Computed values

r²SCAN gives the CaRuO4 (001) surface (No. 2) an ionisation energy of 5.92 eV.
r²SCAN+U gives PrVO3 (No. 14) a rigidity modulus of 78 GPa and a tensile modulus of 206 GPa.
r²SCAN gives the (101) surface of LuRuGe (Pnma) a vacuum work function of 3.31 eV.
r²SCAN gives Mn3Ge5 (P-4n2) a ΔEf of 0.04 eV per atom.
r²SCAN predicts that LiCuIn2S4 (No. 82) has a ΔEf of -0.88 eV per atom.
HSE06 gives spinel LiCrGeO4 (No. 74) a site magnetic moment (max.) of 2.45 Bohr magnetons, a magnetic polarization J of 0.00 T and an energy advantage of parallel spin alignment over the best alternative arrangement of -15 meV per magnetic atom.
r²SCAN predicts that Sc3GeS2 (No. 71) has a theoretical density of 3.98 g cm⁻³, an energy above the convex hull of competing phases of -12 meV per atom and an electronic DOS g(EF) of 0.29 per eV per atom.
r²SCAN+rVV10 predicts that the (0001) surface of Pd2Se3 (R-3m) has a surface energy of 0.30 J m⁻².